crystal & symmetry & method & remark & formation energy referenced to the Fm$\bar{3}$m phases of AgTeF$_6$ and AgTeCl$_6$ [meV atom⁻¹] \\
\hline
AgTeCl$_5$F & I4mm & DFT-HSE06 & doubtful: it includes the strain energy of another functional's geometry & 1.638 \\